First-principles data

Sr<sub>3</sub>Pd<sub>2</sub>As<sub>3</sub> in P2<sub>1</sub>/m, point defect As<sub>Pd</sub><sup>×</sup>, 32-atom supercell, referenced to the pure elements by PET-OMat-S (machine-learned potential) → formation energy 0.93 eV
ordered GaP<sub>0.875</sub>As<sub>0.125</sub> in Fmm2, point defect V<sub>P</sub><sup>×</sup> (site 2 of 3), 32-atom supercell, referenced to the pure elements by r2SCAN (remark: doubtful) → formation energy 3.87 eV
NbRhCo<sub>2</sub> in P4/mmm, point defect Nb<sub>Rh</sub><sup>×</sup>, 32-atom supercell, referenced to the pure elements by optB86b-vdW (remark: doubtful: it includes the strain energy of another functional's geometry) → formation energy 1.45 eV
ordered YAs<sub>0.75</sub>Sb<sub>0.25</sub> in Cmmm, point defect V<sub>Y</sub><sup>×</sup> (next to 4 As and 2 Sb), 32-atom supercell, referenced to the pure elements by r²SCAN+SOC (remark: doubtful: it includes the strain energy of another functional's geometry) → formation energy 6.03 eV
K2CuBr3 in Pnma, neutral K vacancy (7-fold site), 48-atom cell, from the pure elements by PBEsol → formation energy 3.23 eV
copper(II) sulfate (CuSO<sub>4</sub>) in P-42c, point defect O<sub>i</sub><sup>×</sup>, 24-atom supercell, referenced to the pure elements by MACE-MPA-0 (machine-learned potential) (remark: doubtful: it relaxed to a cell whose proportions differ from the given one's by over 8%) → formation energy 1.49 eV
Zr2BTe in P63/mmc, neutral Te vacancy, 32-atom cell, from the pure elements by LDA (remark: doubtful: it includes the strain energy of another functional's geometry) → formation energy 3.83 eV
ZrTiMoIr in F-43m, point defect Ti<sub>Ir</sub><sup>×</sup>, 32-atom supercell, referenced to the pure elements by MS-B86bl (remark: doubtful: it includes the strain energy of another functional's geometry) → formation energy 1.84 eV
Pb<sub>4</sub>CdS<sub>5</sub> in Immm, point defect V<sub>Pb</sub><sup>×</sup> (site 2 of 2), 30-atom supercell, referenced to the pure elements by PBEsol → formation energy 2.19 eV
MgLa<sub>2</sub>Cu<sub>3</sub>Zn<sub>4</sub> in P-4m2, point defect V<sub>Cu</sub><sup>×</sup> (8-fold site), 30-atom supercell, referenced to the pure elements by r2SCAN → formation energy 0.79 eV
Ga<sub>6</sub>P<sub>2</sub>AsSb<sub>3</sub> in P1, point defect Ga<sub>i</sub><sup>×</sup>, 24-atom supercell, referenced to the pure elements by HSE06 (remark: doubtful: it includes the strain energy of another functional's geometry) → formation energy 2.23 eV
YScAgIn in F-43m, point defect In<sub>Ag</sub><sup>×</sup>, 32-atom supercell, referenced to the pure elements by r²SCAN+SOC → formation energy -0.33 eV
Ta<sub>2</sub>NbWSi<sub>8</sub> in P2/m, point defect Nb<sub>Ta</sub><sup>×</sup> (site 1 of 2), 24-atom supercell, referenced to the pure elements by r2SCAN → formation energy -0.16 eV
NiPtBi2O8 in P2/m, neutral O vacancy (next to 2 Bi and 1 Pt), 24-atom cell, from the pure elements by r2SCAN → formation energy 2.24 eV
NbRhCu<sub>4</sub> in F-43m, point defect V<sub>Cu</sub><sup>×</sup>, 24-atom supercell, referenced to the pure elements by AM05 (remark: doubtful: it includes the strain energy of another functional's geometry) → formation energy 1.14 eV
Ni<sub>2</sub>Ag<sub>2</sub>Cu<sub>2</sub>Al<sub>9</sub> in P3m1, point defect V<sub>Al</sub><sup>×</sup> (site 6 of 9), 45-atom supercell, referenced to the pure elements by PBEsol → formation energy 1.56 eV